Simulation summary

At the transition-state theory on ωB97M(2)//PBE0-D3(BJ) level, the gas-phase reaction AlH2(tBu) → AlH3 + Me2C=CH2 (remark: not checked against measurements) shows a log10 of the high-pressure rate constant in s⁻¹ (200 °C) of -1.4, a log10 of the high-pressure rate constant in s⁻¹ (300 °C) of 1.0 and a log10 of the high-pressure rate constant in s⁻¹ (400 °C) of 2.8. According to RPBE//rev-vdW-DF2, Si-terminated hexagonal MoSi₂(10-11) with adsorbed SiH₃Br (remark: the same calculation in rev-vdW-DF2 missed its lab check) has an adsorption energy (negative if bound) of 0.16 eV and a formation energy (against SiH4(g), HBr(g) and H2(g)) of -0.52 eV. According to scalar-relativistic r²SCAN, an isolated pair of neutral Ne and Rb atoms (lowest electronic state found, spin-unrestricted) has an expectation value of S² (0.5 Å apart) of 0.76, an expectation value of S² (0.6 Å apart) of 0.76, an expectation value of S² (0.7 Å apart) of 0.76, an expectation value of S² (0.8 Å apart) of 0.76, an expectation value of S² (0.9 Å apart) of 0.76 and an expectation value of S² (1 Å apart) of 0.75. At the HSE06 ΔSCF on r²SCAN+rVV10 geometries level, a surface Hf atom (bonded to 6 O, and to N of the adsorbate; 1.0 Å below the adsorbate-free surface's top heavy atom) beside reacted Hf(NMe2)4 (turned into C8H25HfN4 (with H from the slab, on Hf and O)) on hydroxylated m-HfO₂(001) at a bridging OH coverage of 7.6 nm⁻² (at a coverage of 0.95/nm²) (remark: its lab check passed, but had no case like this; other products may be lower; less sure for a transition metal in a compound) shows a core-level Hf 4f7/2 binding-energy shift (relative to the substrate's own line) of 0.08 eV. At the r²SCAN + T-matrix and Boltzmann transport level, Ga_Mg in rock salt MgO (defects of charge +1 at 1 × 10²⁰ cm⁻³, no scattering by free electrons or holes) (remark: this method missed its lab check on dopants that give free carriers; the defect's scattering is probably a little low) shows a reduction of the lattice thermal conductivity at 300 K of 18 % and an added thermal resistivity at 300 K of 4.0 m K/kW. At the r²SCAN level, an O atom (bonded to 1 In, 1 Ga and 2 Zn; 3.27 Å from the defect) at interstitial H (charge -1; as a hydroxyl; nearest metals Ga at 2.5 Å, In at 2.6 Å, In at 2.8 Å, In at 2.8 Å and In at 3.1 Å) in amorphous InGaZnO₄ with a low mass density of 5.24 g cm⁻³ (remark: such values missed their lab check; a learned potential made the glass; metals trap two of the electrons, and in HSE06 such forms are almost never as stable as charge +1) shows a quadrupole coupling C_Q of ¹⁷O of -2.16 MHz and a field-gradient asymmetry η of 0.67. At the r²SCAN+rVV10 level, MoCl5 adsorbed on a full inhibitor layer of aniline (bound by aniline → C6H6N* + H*; 1.4 per nm²) on amorphous SiO₂ after drying, with exposed, strained Si and a free OH coverage of 1.4 per nm² (A = 1.45 nm² per cell) (remark: not checked against measurements; one patch of a glass that a learned potential made; the slab has a lower form) shows a molecular adsorption energy (negative if bound) of -1.15 eV. According to RPBE//rev-vdW-DF2, SiH₂Cl₂* → SiH₂Cl* + Cl* on the Si-terminated NiSi₂(111) surface has an energy of the transition state relative to the gas-phase reactant of 1.04 eV. At the ωB97M-V//ωB97X-D3(BJ) level, Si(SiH₃)₂⁺ → SiH₃⁺ + Si(SiH₃) (gas phase) (remark: not checked against measurements) shows a dissociation energy at 0 K of 2.86 eV. According to rev-vdW-DF2, the reaction chd* → cyclo[CH2CHCHCHCHCH]* + H* on Mo(110) precovered with 10.7 H per nm² (1.12 nm² cell, chd: 1,3-cyclohexadiene) (remark: this method missed its lab check on clean surfaces' barriers; any barrier to entering the layer is left out) has an energy of the transition state relative to the gas-phase reactant of -2.13 eV. According to PBE0-D3(BJ)/SMD//B3LYP-D4, the aq. reaction producing H₂O + Si(GeH₃)₃(OGeH₃) from H₂O₂ + Si(GeH₃)₄ (1 mol dm⁻³ in pure water, undissociated forms, no explicit solvent) (remark: checked against only a few measurements) has a Gibbs energy of reaction at 25 °C of -377.5 kJ/mol. At the harmonic transition-state theory on r²SCAN+rVV10//rev-vdW-DF2 level, *RuO₃(OH) → *RuO₄ + *H over Ru(10-11) (remark: the same calculation in rev-vdW-DF2 missed its lab check on barriers; the barrier may be far too high, as the path may not begin at the reactant's lowest pose) shows a log10 of the backward rate constant in s⁻¹ (300 °C, per site at unit coverages) of -0.5. According to r²SCAN-D4//ωB97X-D3(BJ), the electron-attachment-induced fragmentation of vapor-phase ReBr₄ into ReBr₃⁻ and neutral Br (remark: not checked against measurements) has a thermochemical threshold energy at 0 K of 0.59 eV. According to r²SCAN, Pt_Si in zinc blende SiGe in F-43m (alloy with ordered site occupancy, spin-only moment 2 μ_B at charge state 0, 1 μ_B at charge state -1) (remark: the same atoms are lower as another defect; the spin is unsure; this method missed its lab check) has a transition level above valence band (0/-1) of 0.53 eV and a transition level below conduction band (0/-1) of 0.24 eV. At the r²SCAN level, C_O in sapphire (Al₂O₃) (charge -2, C1 symmetry, local vibrational mode: the highest of 2) shows a share of the mode's kinetic energy (on the defect's C) of 0.81, a share of the mode's kinetic energy (on an Al 1.87 Å from the defect's C) of 0.06, a share of the mode's kinetic energy (on an Al 1.89 Å from the defect's C) of 0.03 and an angle of the motion from the c axis (for the defect's C) of 45 degrees. At the r²SCAN+rVV10//rev-vdW-DF2 level, the step in which adsorbed CH₃C(O)N and adsorbed O react to give adsorbed CH₂C(O)N and adsorbed OH on Cu(111) (remark: not checked against measurements) shows a reaction energy (each species adsorbed separately) of 0.58 eV. According to DD-PBE0 on HSE06 geometries, As_Zn in wurtzite ZnO in P6₃mc (charge +2, spin 1/2, about C3v symmetry, nucleus: Zn with 4 O at 1.96 to 1.99 Å, 5.63 Å from the atom with the most spin, mean of 3 alike) (remark: this charge is never the stable one) has a net spin on the atom (in its Voronoi cell) of 0.001 electrons. According to r²SCAN, a free-standing (100) nanofilm (thickness 0.77 nm) of NiSi in Pnma (12-atomic-layer slab, Si-terminated on both sides, unrelaxed spacing of 0.87 Å to the subsurface Ni layer, ordered O adlayer of 5.4 atoms/nm² on the top surface) has a height of O above the film's highest atom of 0.76 Å, a shortest distance from adsorbed O to Si of 1.59 Å and a shortest distance from adsorbed O to Ni of 1.92 Å. According to r²SCAN on r²SCAN+rVV10 geometries, an O atom (bonded to H and C) of intact adsorbed HCOOH on bare Si(100), with buckled dimers (p(2×2)) (coverage 0.85 per nm²) (remark: at best metastable, as a reacted form is lower) has a Bader charge of O (ground state) of -1.20 e, a Bader charge of O (with the core hole, counting its charge) of -0.73 e and an adsorbate's gain of Bader electrons with the core hole (which overstates the charge transfer) of 0.37. According to HSE, interstitial C near the interface of SiO2 on the polar faces of 4H-SiC (2.4 Å into the 4H-SiC from interface 2, the C face, (000-1), of 4H-SiC against SiO2, bonded to 2 C at charge +2, bonded to 2 C + 2 Si at charge -2) (remark: one site in one model) has a net spin moment (charge state 0) of 0.00 μB, a length of the C atom's shortest bond, to C (charge state 0) of 1.382 Å and an intrinsic atomic orbital (IAO) charge of the C atom (charge state 0) of -0.29 e. At the ωB97X-D3(BJ) level, the gas-phase ligand exchange Al(CH3)2Cl + SiH2Cl2 → Al(CH3)Cl2 + SiH2ClCH3 shows a Al-C distance (reacting bond in the first reactant) of 1.94 Å, a Al-C Mayer bond order (reacting bond in the first reactant) of 1.10, a Hirshfeld charge on the Al in the first reactant of 0.58 e, a Si-Cl distance (reacting bond in the second reactant) of 2.04 Å, a Si-Cl Mayer bond order (reacting bond in the second reactant) of 1.18 and a Hirshfeld charge on the Si in the second reactant of 0.35 e. According to r²SCAN+rVV10, the reaction Ru(chd)(CO)3 → Ru(chd)(CO)2* + CO* (Ru(chd)(CO)3 = tricarbonyl(1,3-cyclohexadiene)ruthenium) at a full inhibitor layer of pyridine (bound by pyridine → C5H4N* + ½ H2; 4.5 per nm²) on bare TiN(100) slab (A = 1.78 nm² per cell) (remark: not checked against measurements; a higher saddle may lie on the way; from a constrained structure, not a true saddle; its electronic state is in doubt) has an activation barrier (from the adsorbed state) of 2.23 eV. According to r²SCAN+rVV10, Y-doped antipolar orthorhombic Pbca ZrO₂ with 6.25% Y on the cation sites and 1.56% charge-compensating O vacancies on the O sites (epitaxially strained to the (111) plane of the polar phase at +2% biaxial strain, in its own lowest-energy orientation, single Zr₃₀Y₂O₆₃ SQS) has a volume per cation site of 34.81 Å³ and a mean in-plane stress (positive if tensile) of 6.9 GPa. According to LAK on r²SCAN geometries, an O atom (bonded to 2 In and 1 Ga at 1.82 to 2.17 Å) in amorphous In-Ga-Zn oxide (In:Ga:Zn = 2:2:1) (defect-free, quenched sample 7) (remark: such values missed their lab check; a learned potential made the glass) has a quadrupole coupling C_Q of ¹⁷O of 4.26 MHz. According to DD-RSH-CAM, In_Zr in ZrSiO₄ in I4₁/amd (remark: a lower state may be missing; the carriers may be the host's own; a charge may not be stable; a further charge may be stable; this method missed its lab check) has a highest stable charge of 1 e. According to r²SCAN, wurtzite GaN with Ca on 12.5% of the cation sites and Hf on 12.5% of the cation sites (stress-free, one quasi-random Ga36Ca6Hf6N48 cell) (remark: not checked against measurements) has a static permittivity perpendicular to c (at fixed strain) of 10.78 and a static permittivity along c (at fixed strain) of 12.68. According to ωB97M-V//ωB97X-D3(BJ), the gas-phase ion-pair formation e⁻ + BH2(iPr) → BH(iPr)⁺ (rearranged) + H⁻ + e⁻ (remark: not checked against measurements) has a thermochemical threshold energy at 0 K of 10.19 eV. At the r²SCAN+rVV10 level, a Pca2_1 ZrO₂ (101) slab in vacuum (8 cation layers) (polar axis ∥ c, surface O-to-F exchange (2 F per O) at a coverage of 3 exchanged O per 37 Å² on each face) (remark: not checked against measurements; it may have no barrier to the lower form; only metastable; the k-mesh can miss a band edge) shows an ionisation energy (polarization's positive face) of 8.65 eV, an ionisation energy (polarization's negative face) of 9.69 eV, an electron affinity (polarization's positive face) of 4.91 eV, an electron affinity (polarization's negative face) of 5.95 eV and a calculated band gap (counting any surface states) of 3.74 eV. At the harmonic transition-state theory on optB88-vdW//rev-vdW-DF2 level, the reaction Rh(acac)(cod)* → Rh(cod)* + acac* on Rh(111) precovered with 5.7 NH per nm² (1.57 nm² cell, acac: acetylacetonate, cod: 1,5-cyclooctadiene) (remark: the same calculation in rev-vdW-DF2 missed its lab check on clean surfaces' barriers; may be too fast, as any rise to the separated fragments isn't counted) shows a log10 of the forward rate constant in s⁻¹ (200 °C) of -1.0, a log10 of the forward rate constant in s⁻¹ (300 °C) of 1.2, a log10 of the forward rate constant in s⁻¹ (400 °C) of 2.7 and a log10 of the reaction probability per collision from the gas (300 °C, if the layer doesn't block it) of -3.9. According to scalar-relativistic r²SCAN, a free pair of neutral aluminum and sulfur atoms (lowest electronic state found, interaction energy divided by the bare nuclear Coulomb repulsion) (remark: not checked against measurements) has a screening function (0.125 Å apart) of 0.441, a screening function (0.15 Å apart) of 0.388, a screening function (0.2 Å apart) of 0.302, a screening function (0.25 Å apart) of 0.237, a screening function (0.3 Å apart) of 0.191 and a screening function (0.35 Å apart) of 0.159. According to r²SCAN + a Boltzmann size-effect model, B31 RhSi (Fuchs–Sondheimer p = 0, no grain-boundary scattering, averaged over orientations) (remark: not checked against measurements; its bulk resistivity comes from a calculation that missed its lab check) has a thin-film resistivity at 295 K (5 nm thick) of 178 μΩ cm, a thin-film resistivity at 295 K (10 nm thick) of 145 μΩ cm, a thin-film resistivity at 295 K (20 nm thick) of 128 μΩ cm and a thin-film resistivity at 295 K (50 nm thick) of 118 μΩ cm. According to PBE0-D3(BJ)/SMD//B3LYP-D4, the aqueous oxidation of the Si-H bond of Si(OH)-H on an edge of a ten-atom cage cut from silicon and capped with H, as on a (100) face (a cluster model of silicon) by H2O2 (1 M etchant, 3 extra explicit solvent waters, competing path to the lowest found, oxidation in multiple steps) (remark: this method missed its lab check) has a Gibbs energy barrier at 25 °C (largest rise from the reactants or any minimum reached first) of 114.6 kJ/mol.